formula & space group & theory & result \\
\hline
Bi$_4$GaIn$_3$ & P$\bar{4}$3m & r2SCAN+rVV10 & ω$_p$,a 3.45 eV; ω$_p$,b 3.45 eV; Drude plasma frequency for E ∥ c 3.45 eV; intraband plasma frequency maximised over crystal directions 3.45 eV \\
orthorhombic molybdenum digermanide & - & r2SCAN+rVV10 & ω$_p$,a 1.28 eV; ω$_p$,b 1.33 eV; Drude plasma frequency for E ∥ c 1.34 eV; intraband plasma frequency maximised over crystal directions 1.34 eV \\
maslovite (BiPtTe) & - & r2SCAN+rVV10 & ω$_p$,a 3.91 eV; ω$_p$,b 3.91 eV; Drude plasma frequency for E ∥ c 3.91 eV; intraband plasma frequency maximised over crystal directions 3.91 eV \\
In3Se2S2 & R-3m & r2SCAN+rVV10 & ω$_p$,a 4.08 eV; ω$_p$,b 4.08 eV; Drude plasma frequency for E ∥ c 1.13 eV; intraband plasma frequency maximised over crystal directions 4.08 eV \\
BTa$_4$Te$_8$ & Pbam & r2SCAN+rVV10 & ω$_p$,a 0.78 eV; ω$_p$,b 0.96 eV; Drude plasma frequency for E ∥ c 2.97 eV; intraband plasma frequency maximised over crystal directions 2.97 eV \\
Na2Tl3Cd2Te5 & C2/m & r2SCAN+rVV10 & ω$_p$,a 2.06 eV; ω$_p$,b 2.29 eV; Drude plasma frequency for E ∥ c 0.99 eV; intraband plasma frequency maximised over crystal directions 2.29 eV \\
YRh & Cmcm & r2SCAN+rVV10 & ω$_p$,a 2.07 eV; ω$_p$,b 1.71 eV; Drude plasma frequency for E ∥ c 2.65 eV; intraband plasma frequency maximised over crystal directions 2.65 eV \\
rhodium monotelluride (RhTe) & P6$_3$/mmc & r2SCAN+rVV10 & ω$_p$,a 5.20 eV; ω$_p$,b 5.20 eV; Drude plasma frequency for E ∥ c 6.46 eV; intraband plasma frequency maximised over crystal directions 6.46 eV \\
NiAs-type palladium monotelluride & - & r2SCAN+rVV10 & ω$_p$,a 5.08 eV; ω$_p$,b 5.08 eV; Drude plasma frequency for E ∥ c 6.46 eV; intraband plasma frequency maximised over crystal directions 6.46 eV \\
Bi$_2$In$_3$S$_7$ & Cmc2$_1$ & r2SCAN+rVV10 & ω$_p$,a 1.23 eV; ω$_p$,b 1.06 eV; Drude plasma frequency for E ∥ c 2.18 eV; intraband plasma frequency maximised over crystal directions 2.18 eV \\
1T-molybdenum disulfide & P$\bar{3}$m1 & r2SCAN+rVV10 & ω$_p$,a 3.81 eV; ω$_p$,b 3.81 eV; Drude plasma frequency for E ∥ c 1.96 eV; intraband plasma frequency maximised over crystal directions 3.81 eV \\
Co$_2$Ga$_2$Ge & P$\bar{3}$m1 & r2SCAN+rVV10 & ω$_p$,a 5.16 eV; ω$_p$,b 5.16 eV; Drude plasma frequency for E ∥ c 3.81 eV; intraband plasma frequency maximised over crystal directions 5.16 eV \\
LaThTe6 & Amm2 & r²SCAN & ω$_p$,a 6.71 eV; ω$_p$,b 6.69 eV; Drude plasma frequency for E ∥ c 0.17 eV \\
CaMgBi2 & P4/nmm & r2SCAN+rVV10 & ω$_p$,a 5.82 eV; ω$_p$,b 5.82 eV; Drude plasma frequency for E ∥ c 0.52 eV; intraband plasma frequency maximised over crystal directions 5.82 eV \\
MgPd2Si & Cmcm & r2SCAN+rVV10 & ω$_p$,a 5.58 eV; ω$_p$,b 4.22 eV; Drude plasma frequency for E ∥ c 4.58 eV; intraband plasma frequency maximised over crystal directions 5.58 eV \\
Ge$_3$LiSr$_2$ & Fmmm & r2SCAN+rVV10 & ω$_p$,a 1.66 eV; ω$_p$,b 1.15 eV; Drude plasma frequency for E ∥ c 1.12 eV; intraband plasma frequency maximised over crystal directions 1.66 eV \\
MoPd$_2$ & Immm & r2SCAN+rVV10 & ω$_p$,a 7.10 eV; ω$_p$,b 5.20 eV; Drude plasma frequency for E ∥ c 4.52 eV; intraband plasma frequency maximised over crystal directions 7.10 eV \\
GeSbTe$_3$ & R3m & r2SCAN+rVV10 & ω$_p$,a 4.28 eV; ω$_p$,b 4.28 eV; Drude plasma frequency for E ∥ c 3.18 eV; intraband plasma frequency maximised over crystal directions 4.28 eV \\
GaGe$_2$Mg$_6$ & P$\bar{6}$2m & r2SCAN+rVV10 & ω$_p$,a 2.81 eV; ω$_p$,b 2.81 eV; Drude plasma frequency for E ∥ c 6.29 eV; intraband plasma frequency maximised over crystal directions 6.29 eV \\
AgAsSe & Pnma & r2SCAN+rVV10 & ω$_p$,a 0.52 eV; ω$_p$,b 1.48 eV; Drude plasma frequency for E ∥ c 0.62 eV; intraband plasma frequency maximised over crystal directions 1.48 eV \\
CaGePt$_3$ & P4/nmm & r2SCAN+rVV10 & ω$_p$,a 2.61 eV; ω$_p$,b 2.61 eV; Drude plasma frequency for E ∥ c 3.93 eV; intraband plasma frequency maximised over crystal directions 3.93 eV \\
As$_3$Ba$_4$ & I$\bar{4}$3d & r2SCAN+rVV10 & ω$_p$,a 1.41 eV; ω$_p$,b 1.41 eV; Drude plasma frequency for E ∥ c 1.41 eV; intraband plasma frequency maximised over crystal directions 1.41 eV \\
PdSbTe & P2$_1$3 & r2SCAN+rVV10 & ω$_p$,a 3.76 eV; ω$_p$,b 3.76 eV; Drude plasma frequency for E ∥ c 3.76 eV; intraband plasma frequency maximised over crystal directions 3.76 eV \\
YPdAg & Pnma & r2SCAN+rVV10 & ω$_p$,a 4.04 eV; ω$_p$,b 4.00 eV; Drude plasma frequency for E ∥ c 3.46 eV; intraband plasma frequency maximised over crystal directions 4.04 eV \\
InPd$_5$Se & P4/mmm & r2SCAN+rVV10 & ω$_p$,a 3.30 eV; ω$_p$,b 3.30 eV; Drude plasma frequency for E ∥ c 3.63 eV; intraband plasma frequency maximised over crystal directions 3.63 eV \\
Se$_3$Sn$_2$Tl & P$\bar{3}$m1 & r2SCAN+rVV10 & ω$_p$,a 3.52 eV; ω$_p$,b 3.52 eV; Drude plasma frequency for E ∥ c 3.92 eV; intraband plasma frequency maximised over crystal directions 3.92 eV \\
As$_3$Sn$_4$ & R$\bar{3}$m & r2SCAN+rVV10 & ω$_p$,a 5.59 eV; ω$_p$,b 5.59 eV; Drude plasma frequency for E ∥ c 3.86 eV; intraband plasma frequency maximised over crystal directions 5.59 eV \\
NaPb$_4$S$_5$ & I4/m & r2SCAN+rVV10 & ω$_p$,a 2.16 eV; ω$_p$,b 2.16 eV; Drude plasma frequency for E ∥ c 3.71 eV; intraband plasma frequency maximised over crystal directions 3.71 eV \\
BeBiHf & Cmcm & r2SCAN+rVV10 & ω$_p$,a 3.17 eV; ω$_p$,b 1.76 eV; Drude plasma frequency for E ∥ c 6.19 eV; intraband plasma frequency maximised over crystal directions 6.19 eV \\